DFT results

Task: estimate the optB88-vdW//rev-vdW-DF2 result for MoO2Cl2 adsorbed on Mo(110) precovered with 3.6 CH3 per nm² (1.12 nm² cell) (remark: the same calculation in rev-vdW-DF2 missed its lab check on clean surfaces; it may split as it lands).
Answer: change in adsorption energy from the clean surface (positive if weaker) 0.23 eV

Q: What does r2SCAN+rVV10 give for one CO2 molecule in amorphous GeSe2 (at one cell's bottleneck, centred 2.62 Å from the nearest atom of the undisturbed glass, closest contact O to Se 2.85 Å, at the transition state) (remark: a learned potential made the glass; the top is approximate, as no saddle converged)?
A: The harmonic wavenumber of the guest with the glass held still (7th highest mode) is 90 cm-1 and the harmonic wavenumber of the guest with the glass held still (8th highest mode) is 60 cm-1.

Task: estimate the HSE06 result for Fe on Hf's site in HfSiO4 (I41/amd) (charge 0, spin 3, about C1 symmetry, nucleus: O with 1 Si at 1.63 Å, 1 Fe at 1.99 Å and 1 Hf at 2.23 Å, 1.99 Å from the atom with the most spin, mean of 2 alike) (remark: the ground state is unsure).
Answer: principal ¹⁷O hyperfine value (smallest in size) -9.91 MHz, principal ¹⁷O hyperfine value (middle in size) -11.2 MHz, principal ¹⁷O hyperfine value (largest in size) -16.1 MHz and core-polarization part of the isotropic ¹⁷O hyperfine coupling 1.81 MHz

Q: What does LAK on r2SCAN geometries give for an O atom (bonded to 2 In and 2 Zn; 2.93 Å from the defect) at an O vacancy (charge 0; the missing O was bonded to 1 In and 3 Zn; nearest metals Zn at 1.3 Å, Zn at 1.5 Å, Zn at 2.1 Å, In at 2.6 Å and In at 3.4 Å) in amorphous In-Zn oxide (In:Zn = 1:5) (remark: such values missed their lab check; a learned potential made the glass; includes a lasting rearrangement of the glass)?
A: The quadrupole coupling C_Q of ¹⁷O is 1.42 MHz.

Task: estimate the HSE06 on r2SCAN geometries result for an O atom (bonded to 1 In, 1 Ga and 1 Zn; 3.85 Å from the defect) at an O vacancy (charge +2; the missing O was bonded to 1 In, 1 Ga and 1 Zn; nearest metals Ga at 1.9 Å, Zn at 2.0 Å, In at 2.6 Å, Ga at 3.3 Å and Ga at 3.3 Å) in a-In–Ga–Zn–O with cation ratio In:Ga:Zn = 2:1:2 (remark: such values missed their lab check; a learned potential made the glass; includes a lasting rearrangement of the glass).
Answer: quadrupole coupling C_Q of ¹⁷O 6.35 MHz

Task: estimate the optB86b-vdW on r2SCAN geometries result for vacancy-assisted Zn migration in hexagonal MoC (P-6m2, no. 187) (Mo sublattice, paired with V_Mo, rich limits at the elemental references or the onset of spontaneous vacancy formation, other compounds not considered) (remark: the same calculation in r2SCAN missed its lab check; diffusion in real samples may be far faster).
Answer: activation energy of diffusion with equilibrium vacancies (Mo-rich) 8.41 eV and activation energy of diffusion with equilibrium vacancies (C-rich) 7.96 eV

Task: estimate the harmonic transition-state theory on optB88-vdW//rev-vdW-DF2 result for the reaction Ir(MeCp)(cod)* + O* → Ir(cod)* + cyclo[C(CH3)CH(O)CHCHCH]* on Ir(100) (cod: 1,5-cyclooctadiene) (remark: the same calculation in rev-vdW-DF2 missed its lab check on barriers; the path may rise further; only an estimate, as no saddle converged).
Answer: log10 of the forward rate constant in s⁻¹ (200 °C, per site at unit coverages) 12.7, log10 of the forward rate constant in s⁻¹ (300 °C, per site at unit coverages) 12.6, log10 of the forward rate constant in s⁻¹ (400 °C, per site at unit coverages) 12.5 and log10 of the backward rate constant in s⁻¹ (300 °C, per site at unit coverages) -14.4

Task: estimate the r2SCAN+rVV10 result for a loss peak (mostly the O-H stretch of hydrogen-bonded OH bonded to Si) in the infrared difference spectrum (after less before, reacting groups only, field normal to the surface, 20 cm-1 line width) of the step O-H* + O-HfI3* → (O)2HfI2* + HI (earlier: HfI4 binds at O-H and loses I as HI) on amorphous SiO2 with a surface OH density of 4.1 nm⁻² (in-plane cell area of 1.5 nm²) (remark: not checked against measurements; one small patch, and a learned potential made the glass; the product may have lower forms).
Answer: infrared intensity lost (per cell, as that of one line of the same height) 25 km/mol

Task: estimate the r2SCAN on HSE06 geometries result for the point defect H(i) in zircon (ZrSiO4) (charge 0, spin 1/2, about C1 symmetry, nucleus: Zr with 8 O at 2.16 to 2.34 Å and 1 H at 2.53 Å, with the most spin) (remark: not checked against measurements; this charge is never the stable one).
Answer: quadrupole coupling eQVzz/h of ⁹¹Zr -45.8 MHz

Q: What does r2SCAN on HSE06 geometries give for the point defect La(Hf) in polar orthorhombic HfO2 (Pca21, no. 29) (charge 0, spin 1/2, about C1 symmetry, nucleus: O with 1 O at 2.08 Å, 2 Hf at 2.09 to 2.10 Å and 1 La at 2.32 Å, with the most spin) (remark: a lower, rearranged state exists; the electron may be partly the host's own)?
A: The quadrupole coupling eQVzz/h of ¹⁷O is -8.00 MHz and the net spin on the atom (in its Voronoi cell) is 0.487 electrons.

Task: estimate the r2SCAN result for S at the Σ9 symmetric tilt GB in fcc Rh with boundary plane (114) and tilt axis [1-10] (dopant on Rh site, 0.82 dopant atoms/nm²).
Answer: shortest S-Rh distance 2.27 Å, Bader charge of the S solute -0.33 e and expansion normal to the boundary, relative to the clean one 0.04 Å

Task: estimate the HSE06 on r2SCAN+rVV10 geometries result for the 180° ferroelectric domain wall parallel to (010) in the polar orthorhombic (Pca2_1) phase of Hf0.875Zr0.125O2 (tetragonal component switched, polar layers matched across the boundary, locally orthorhombic Pbca, one sample of random alloy disorder on 168 sites) (remark: not checked against measurements).
Answer: wall energy -20 mJ/m²

Q: What does r2SCAN give for the point defect B(Se) in zinc-blende ZnSe (defect charge -1, spin magnetic moment 2 μB)?
A: The distance from B to Zn (the 4 nearest Zn) is 2.11 Å and the stretching force constant between B and Zn (the 4 nearest Zn) is 5.0 eV/Å².

Q: What does PBEsol (partly with r2SCAN force constants) + T-matrix and Boltzmann transport give for the point defect Au(i) in β-Si3N4 (direction-averaged, q = +1, n_def = 1e20 cm⁻³, carrier-phonon scattering not included) (remark: the same calculation in r2SCAN missed its lab check on dopants that give free carriers; the defect's scattering is probably a little low; this method makes the pure crystal's conductivity far too high)?
A: The added thermal resistivity at 300 K is 4.2 m K/kW.

Q: What does HSE06 give for the (Ge(Si) + Cu(i)) complex in Si-I (charge 0, spin 1/2, about C2v symmetry, nucleus: Si with 4 Si at 2.35 Å, 4.77 Å from the atom with the most spin, mean of 2 alike) (remark: probably depends on the cell's size; the isotropic part lacks core polarization)?
A: The principal ²⁹Si hyperfine value (smallest in size) is -67.3 MHz, the principal ²⁹Si hyperfine value (middle in size) is -67.3 MHz and the principal ²⁹Si hyperfine value (largest in size) is -73.9 MHz.

Q: What does DD-r2SCAN give for the point defect V(Ge) in alpha-quartz GeO2 (P3121, no. 152) (net magnetization 1 μB (q = -1), 0 μB (q = -2), metastable geometry for q = -1) (remark: one charge is never the lowest (negative U); the carrier changes its orbital on the way; one vibration describes it poorly; such barriers missed their lab check, and real ones can be far lower)?
A: The classical capture barrier from the configuration-coordinate curves (electron capture at charge -1) is 0.57 eV, the Marcus capture barrier (electron capture at charge -1) is 0.07 eV and the Marcus capture barrier (hole capture at charge -2) is 0.91 eV.